Simulation summary

compound  space group  theory  remark  E_form [eV atom⁻¹]
PbMgBa6O2  Fm-3m, No. 225  mBEEF  -  -1.3
In3Au  Pmmn, No. 59  r2SCAN+D3(BJ)-ATM+SOC  doubtful: it includes the strain energy of another functional's geometry  -0.2
InAg4  I4/m, No. 87  optB88-vdW  doubtful: it includes the strain energy of another functional's geometry  0.0
cadmium metagermanate perovskite  -  LDA  doubtful: it includes the strain energy of another functional's geometry  -1.7
GaAlZn2Mg12  P4/mmm, No. 123  HSE06  doubtful: it includes the strain energy of another functional's geometry  0.0
Al3ZnTi2  P63/mmc, No. 194  BEEF-vdW  doubtful: it includes the strain energy of another functional's geometry  -0.3
TaW3GeSi7  P4mm  r²SCAN  -  -0.3
GaRbF3  P-1, No. 2  PBEsol  -  -2.6
Ni5PdGe3  Amm2  MACE-MPA-0 (machine-learned potential)  -  -0.3
Ba3CaSr2Fe2O12  P-4  PBEsol  -  -2.1
Nb4Ru5Co  C2/m  HSE06  doubtful: it includes the strain energy of another functional's geometry  -0.3
Ga4Ag4Se7S  P1, No. 1  r²SCAN  -  -0.6